Calculated properties

| Crystal | Space group | Case | Functional | E_mig [eV] |
|---|---|---|---|---|
| cinnabar (HgS) | P3221 | vacancy-mediated Hg self-diffusion, ion charge: 2, path: the easiest | r2SCAN+rVV10 on a learned potential's paths | 0.58 |